Computed values

With r²SCAN, we obtain for neutral antisite Ge on the Si sublattice in HfGe<sub>3</sub>Si<sub>2</sub>N<sub>8</sub> in C2/m, no. 12 (relative to the pure elements, supercell of 28 atoms) a formation enthalpy of 2.35 eV.

With GGA-PBEsol, we obtain for a neutral Ti vacancy defect (site 2 of 3) in Ti<sub>5</sub>In<sub>6</sub> in Immm, no. 71 (33-atom cell, Ti-rich growth conditions) a formation enthalpy of -0.56 eV.

Calculations on a neutral Mg-on-Cd antisite (site 2 of 2) in Mg3Cd2Zn3S8 in Pm (32-atom cell, from the pure elements) with SCAN+rVV10 (remark: doubtful: it includes the strain energy of another functional's geometry) yield a formation enthalpy of -1.87 eV.

Calculations on the neutral H interstitial in TaAu<sub>4</sub> in C2/m, no. 12 (30-atom cell, Au-rich growth conditions) with HSE (remark: doubtful: it includes the strain energy of another functional's geometry) yield a formation enthalpy of 0.86 eV.

With GGA-PBEsol, we obtain for neutral antisite Ta on the W sublattice in Zr<sub>2</sub>TaWC<sub>4</sub> in P2/m, no. 10 (relative to the pure elements, supercell of 32 atoms) a formation enthalpy of -1.45 eV.

With GGA-PBEsol, we obtain for neutral antisite Cu on the Au sublattice (next to 10 Au and 2 Cu) in Au<sub>8</sub>Cu in I4/mmm, no. 139 (27-atom cell, Cu-rich growth conditions) a formation enthalpy of 0.00 eV.

With LDA, we obtain for a neutral Se vacancy defect (site 1 of 4) in SnPtSe<sub>4</sub> in P-3m1, no. 164 (relative to the pure elements, supercell of 48 atoms) (remark: doubtful: it includes the strain energy of another functional's geometry) a formation enthalpy of 2.38 eV.

Calculations on a neutral H vacancy in a sheet of LuHCl (24-atom cell, from the pure elements) with GGA-PBEsol yield a formation enthalpy of 0.94 eV.

With optB86b-vdW, we obtain for a neutral Sb vacancy defect in In<sub>3</sub>AlAs<sub>3</sub>Sb in Pmm2, no. 25 (relative to the pure elements, supercell of 32 atoms) (remark: doubtful: it includes the strain energy of another functional's geometry) a formation enthalpy of 2.55 eV.

With GGA-PBEsol, we obtain for a neutral Al vacancy defect in Ni<sub>2</sub>AlO<sub>4</sub> in I4<sub>1</sub>/amd, no. 141 (relative to the pure elements, supercell of 28 atoms) a formation enthalpy of 6.07 eV.

With GGA-PBEsol, we obtain for a neutral native P interstitial in MoP in P6<sub>3</sub>/mmc, no. 194 (biaxially strained by +1% in the (0001) plane, supercell of 36 atoms, phosphorus-rich) a formation enthalpy of 3.37 eV.

With r²SCAN+D3(BJ), we obtain for the neutral He interstitial in hcp Ba in P6<sub>3</sub>/mmc, no. 194 (relative to the pure elements, supercell of 36 atoms) (remark: doubtful: it includes the strain energy of another functional's geometry) a formation enthalpy of 0.73 eV.

Calculations on a neutral Zr vacancy defect in ZrPd<sub>6</sub>Au<sub>2</sub> in C2/m, no. 12 (relative to the pure elements, supercell of 36 atoms) with r²SCAN yield a formation enthalpy of 4.38 eV.

With HSE, we obtain for a neutral La vacancy defect (next to 1 As, 2 S and 3 Se) in La<sub>8</sub>AsSe<sub>4</sub>S<sub>3</sub> in R-3m, no. 166 (relative to the pure elements, supercell of 32 atoms) (remark: doubtful: it includes the strain energy of another functional's geometry) a formation enthalpy of 2.63 eV.

With r²SCAN, we obtain for a neutral Au vacancy defect in Ta<sub>3</sub>Au in P4/mmm, no. 123 (32-atom cell, Ta-rich growth conditions) a formation enthalpy of 2.25 eV.

With HSE, we obtain for a neutral V-on-Nb antisite in NbVMo2 in Fm-3m (32-atom cell, from the pure elements) (remark: doubtful: it includes the strain energy of another functional's geometry) a formation enthalpy of 0.07 eV.

With r²SCAN, we obtain for neutral antisite Au on the Sn sublattice (site 2 of 3) in AuCu<sub>5</sub>Sn<sub>3</sub>Bi<sub>3</sub> in P3m1, no. 156 (relative to the pure elements, supercell of 36 atoms) a formation enthalpy of 0.32 eV.

Calculations on a neutral Au vacancy (site 2 of 5) in Au5Ag in Amm2 (36-atom cell, Ag-rich) with OFR2 (remark: doubtful: it includes the strain energy of another functional's geometry) yield a formation enthalpy of 0.71 eV.

Calculations on a neutral Zr vacancy defect (site 1 of 3) in Zr<sub>5</sub>Ge<sub>3</sub> in Fmmm, no. 69 (32-atom cell, Ge-rich growth conditions) with PET-OMAD-S (machine-learned potential) yield a formation enthalpy of 0.90 eV.

Calculations on a neutral Cd vacancy (next to 4 S) in Cd2Zn3S3Se2 in Imm2 (30-atom cell, from the pure elements) with MACE-MPA-0 (machine-learned potential) yield a formation enthalpy of 2.72 eV.

Calculations on a neutral Hg vacancy in MgSn2HgTe4 in P2/m (32-atom cell, from the pure elements) with PET-OMat-S (machine-learned potential) yield a formation enthalpy of 0.15 eV.

With TM, we obtain for a neutral Te vacancy defect (next to 2 V and 1 Zr) in a sheet of Zr<sub>2</sub>VTe<sub>6</sub> (relative to the pure elements, supercell of 27 atoms) (remark: doubtful: it includes the strain energy of another functional's geometry) a formation enthalpy of 1.83 eV.

Calculations on neutral antisite Mo on the Se sublattice (site 1 of 2) in Mo<sub>2</sub>SSe<sub>2</sub>Te in P-6m2, no. 187 (relative to the pure elements, supercell of 36 atoms) with r²SCAN (remark: doubtful: it includes the strain energy of another functional's geometry) yield a formation enthalpy of 4.57 eV.

Calculations on neutral antisite Pt on the Sn sublattice in Pt<sub>7</sub>Sn in Fm-3m, no. 225 (32-atom cell, Pt-rich growth conditions) with r²SCAN+SOC (remark: doubtful) yield a formation enthalpy of 0.19 eV.